Simulation summary

When the (100) surface of CoPt$_3$Ni$_2$ in No. 12 (12.9 Å thick) is calculated with rev-vdW-DF2, the mean density of states in a window of roughly ±0.2 eV centred on E$_F$ is 1.430 states/eV per atom, the spin polarisation of the electronic states near the Fermi level is -62.02 % and the largest local spin magnetic moment μ$_{spin}$ is 1.928 μB.